Simulation summary

tetragonal WCoNi₆ (No. 123) by r2SCAN meta-GGA → volume per atom 11.2 Å3/atom
orthorhombic Al₈SiCN₄S₂ (No. 38), -1.5% uniaxial strain parallel to [100] by HSE06 hybrid DFT → calculated energy band gap 0.00 eV